InSc<sub>2</sub>BN<sub>4</sub> (P2/m, no. 10) was studied in PET-OMat-S (machine-learned potential), where its volume per atom equals 13.3 Å³ per atom.
Within PBE, ScTaPtZn (P4mm) is found to have a volume per atom of 17.4 Å³ per atom.
As measured, unstrained Pd3Fe (Cu3Au type, Pm-3m) has a saturation moment per atom of 1 μB (approximate value). Pd3Fe (Pm-3m) (on the lattice of Ni3Fe) was studied in LDA, where its magnetic moment equals 0.92 μ_B/atom.
NbW3Se8 (P-6m2) (+2% biaxial strain in the (0001) plane) was studied in GFN1-xTB (tight binding) (remark: without LO-TO splitting), where its maximum zone-center phonon frequency (no LO-TO splitting) equals 300 cm-1.
Within PBEsol, ordered ZnSe<sub>0.5</sub>S<sub>0.5</sub> (P-4m2, no. 115) is found to have an a of 3.888 angstrom, a unit-cell parameter c of 5.497 angstrom, a D<sub>calc</sub> of 4.831 g/cm³, an average nearest-neighbor distance of 2.360 angstrom, a shortest bond length from Se to its first coordination sphere of 2.425 angstrom and a longest center-to-vertex distance in the Se coordination polyhedron of 2.425 angstrom.
A sheet of Mo4S3O5 was studied in PBEsol (remark: doubtful), where its E<sub>vac</sub> − E<sub>CBM</sub> equals 4.36 eV.
BiMn2CoO6 (Cmc21) was studied in PBE+U, where its E<sub>form</sub> equals -1.66 eV/atom.
Within PBEsol, ordered Sc<sub>0.5</sub>In<sub>0.5</sub>N (R-3m, no. 166) (under 6 GPa pressure) is found to have a volume per atom of 11.5 Å³ per atom.
Ti<sub>3</sub>NbSi<sub>2</sub>Ge<sub>2</sub> (Pmm2, no. 25) (under biaxial strain of -0.8% in the (001) plane) was studied in PBEsol, where its electronic density of states near the Fermi level (within about 0.2 eV) equals 0.532 states/eV per atom, its strain energy equals 2.041 meV/atom and its average in-plane stress (tensile positive) equals -2.328 GPa.
Within r2SCAN, ordered ZnS<sub>0.75</sub>Se<sub>0.25</sub> (Pm, no. 6) (+0.75% uniaxial deformation along [001]) is found to have a volume per atom of 20.4 Å³ per atom.
Within PBE, FeCoB2 (I-4m2) (-1.5% biaxial strain in the (001) plane) is found to have a volume per atom of 7.8 Å³ per atom.
Measurements on SnS (Pnma) find a formation enthalpy of -105 kJ/mol, or -0.544 eV/atom. Within r2SCAN, rock salt SnS (Fm-3m, no. 225) (remark: doubtful: it includes the strain energy of another functional's geometry) is found to have an E<sub>form</sub> of -0.41 eV/atom.
In experiments on WO3 (P21/c), the band gap is 2.6 eV. Within PBE0@PBE, WO<sub>3</sub> (Cmcm, no. 63) is found to have a calculated VBM–CBM gap of 3.64 eV.
Within PBEsol, cubic perovskite BiRbO<sub>3</sub> (in the CsBiO<sub>3</sub> lattice) is found to have an electronic density of states near the Fermi level (within about 0.2 eV) of 0.515 states/eV per atom.
Ge<sub>5</sub>Si<sub>7</sub> (Cm, no. 8) was studied in r2SCAN, where its calculated minimum direct band gap equals 0.743 eV.
Experimentally, BaB6 (Pm-3m) has a Young's modulus of 385 GPa (CaB6 type). BaB6 (Pm-3m) was studied in MACE-MPA-0 (machine-learned potential), where its Voigt–Reuss–Hill shear modulus equals 122.2 GPa, its modulus of elasticity (Hill average) equals 294.8 GPa, its elastic constant C<sub>11</sub> equals 368.9 GPa, its elastic constant C<sub>12</sub> equals 66.72 GPa, its elastic constant C<sub>44</sub> equals 106.0 GPa and its Poisson's ratio (Voigt–Reuss–Hill average) equals 0.206.
Within PET-OMat-S (machine-learned potential), Ti<sub>2</sub>Si<sub>3</sub>C<sub>5</sub> (R3m, no. 160) (under biaxial strain of -2.4% in the (0001) plane) is found to have a strain energy of 18.07 meV/atom and an average in-plane stress (tensile positive) of -10.86 GPa.
ordered Na<sub>0.75</sub>Li<sub>0.25</sub>Cl (P-43m, no. 215) was studied in PET-OMAD-S (machine-learned potential), where its Voigt–Reuss–Hill shear modulus equals 3.16 GPa, its modulus of elasticity (Hill average) equals 8.99 GPa, its elastic constant C<sub>11</sub> equals 21.12 GPa, its elastic constant C<sub>12</sub> equals 17.73 GPa and its elastic constant C<sub>44</sub> equals 4.80 GPa.
Within PBEsol, PbMgCa<sub>2</sub>Ge<sub>2</sub> (P-4m2, no. 115) (P-4m2 site ordering, fraction of unlike pairs = 67%) is found to have an E − E(P-4m2 order, 100% unlike pairs) of 23.07 meV/atom.
Ru<sub>2</sub>SrBaO<sub>6</sub> (Imm2, no. 44) (+3% uniaxial deformation along [010]) was studied in PBEsol, where its volume per atom equals 12.5 Å³ per atom.
TiLaO<sub>2</sub>Te (P4/mmm, no. 123) was studied in SCAN, where its calculated VBM–CBM gap equals 0.00 eV.
Sn<sub>2</sub>ZrHfSe<sub>8</sub> (C2, no. 5) (under biaxial strain of -1% in the (010) plane) was studied in PET-MAD-S 1.6+D3(BJ) (machine-learned potential), where its strain energy equals 0.221 meV/atom and its average in-plane stress (tensile positive) equals -0.111 GPa.
Hf2VTiSi4 (Pm) (on the lattice of Hf2ZrTiSi4) was studied in r²SCAN+SOC, where its electronic density of states near the Fermi level (within about 0.2 eV) equals 0.474 states/eV per atom.
Co<sub>6</sub>NbW (P4/mmm, no. 123) (under biaxial strain of +1.2% in the (001) plane) was studied in r2SCAN, where its a equals 3.624 angstrom, its unit-cell parameter c equals 7.080 angstrom, its D<sub>calc</sub> equals 11.26 g/cm³, its average nearest-neighbor distance equals 2.518 angstrom, its shortest bond length from Co to its first coordination sphere equals 2.503 angstrom and its longest center-to-vertex distance in the Co coordination polyhedron equals 2.563 angstrom.